First-principles data

Within HSE06, I4 Li2 Mn1 (I-42m, tetragonal) is found to have a computed bandgap of 4.49 eV.